The (001) surface of Cu6Zn5Ge (P2/m) (6.4 Å film) was studied in PBEsol (remark: doubtful), where its DOS within ~0.2 eV of EF equals 0.329 states/eV per atom.
Within PBEsol, a (10-10)-oriented film of Ta2Fe3Co (thickness t ≈ 12 Å (ordered-cell indices)) is found to have a DOS within ~0.2 eV of EF of 1.279 states/eV per atom, a spin polarization near the Fermi level of -2.80 % and a largest atomic spin magnetic moment of 1.970 μ_B.
The (100) surface of AuCu5 (Cmmm) (11.0 Å film) was studied in LDA, where its DOS within ~0.2 eV of EF equals 0.297 states/eV per atom.
A (110)-oriented film of Fe5CoNi4 (t_film ≈ 8 Å, surface ∥ parent {310}_tet, Pd replacing the outermost Fe) was studied in PBEsol, where its DOS within ~0.2 eV of EF equals 0.938 states/eV per atom, its spin polarization near the Fermi level equals -59.50 % and its largest atomic spin magnetic moment equals 2.897 μ_B.
Within r2SCAN+SOC, LaRhGa (P6_3/mmc, #194) is found to have a DOS within ~0.2 eV of EF of 0.670 states/eV per atom.
The (110) surface of Au8Ge (I4/mmm) (18.5 Å film) was studied in r2SCAN+SOC, where its DOS within ~0.2 eV of EF equals 0.361 states/eV per atom.
the HfMo2N3(10-10) surface (P6_322, #182) (8.7 Å thick layer) was studied in r²SCAN, where its DOS within ~0.2 eV of EF equals 0.460 states/eV per atom.
Within HSE06, the Mo3Al8(100) surface (C2/m, #12) (13.5 Å thick layer) is found to have a DOS within ~0.2 eV of EF of 0.252 states/eV per atom.
Within optB88-vdW, the Pt5Pd3(110) surface (P4/mmm, #123) (3.9 Å thick layer) (remark: doubtful) is found to have a DOS within ~0.2 eV of EF of 1.846 states/eV per atom.
Within r2SCAN+rVV10, the Li2NbF6(10-11) surface (P-31m, #162) (12.5 Å thick layer) is found to have a DOS within ~0.2 eV of EF of 1.086 states/eV per atom.
Within TM, a (110)-oriented film of MgPtIn (~11 Å thick) is found to have a DOS within ~0.2 eV of EF of 0.497 states/eV per atom.
Ba2SrMg (P4/mmm, #123) was studied in r²SCAN, where its DOS within ~0.2 eV of EF equals 1.168 states/eV per atom and its average band velocity magnitude at EF equals 2.735 10⁵ m/s.
the Sc4TiIr5(110) surface (P4/mmm, #123) (4.4 Å thick layer) was studied in PBEsol (remark: doubtful), where its DOS within ~0.2 eV of EF equals 0.643 states/eV per atom.
Within HSE06, the CrRu3(11-20) surface (P-6m2, #187) (4.0 Å thick layer) (remark: doubtful) is found to have a DOS within ~0.2 eV of EF of 0.756 states/eV per atom.
Within HSE06, the (110) surface of MgHfZrZn (P4mm) (6.5 Å film) is found to have a DOS within ~0.2 eV of EF of 0.778 states/eV per atom.
The (0001) surface of CaAu3Zn3 (P63/m) (6.3 Å film) was studied in PBEsol (remark: doubtful), where its DOS within ~0.2 eV of EF equals 0.369 states/eV per atom.